{"compound": "LaCu2P2", "space_group": "I4/mmm, tetragonal", "method": "r2SCAN meta-GGA", "lattice parameter a [Å]": 3.900, "cell parameter along the c axis [Å]": 11.22, "density [g/cm^3]": 6.384, "mean distance to the closest neighbouring atom [Å]": 2.508, "minimum nearest-neighbour distance [Å]": 2.352}